LaGaO₃ (C2/m); PBEsol; average nearest-neighbor distance at the 7-coordinate La site: 2.447 Å